Q: What does r²SCAN give for a free-standing wire, 1.34 nm across and running along [0001], of TaN (#187) (38 atoms per repeat, as Ta19N19) (remark: magnetic here, unlike the bulk, perhaps spuriously)?
A: The mean change in bond length on relaxing from the ideal cut is -1.3 % and the largest distance between nuclei across the wire is 12.4 Å.

Q: What does r²SCAN give for a free-standing wire, 0.59 nm across and running along [10-10], of Ti (#194) (8 atoms per repeat) (remark: partly reconstructed from the ideal cut; magnetic here, unlike the bulk, perhaps spuriously)?
A: The mean change in bond length on relaxing from the ideal cut is -2.8 % and the largest distance between nuclei across the wire is 4.7 Å.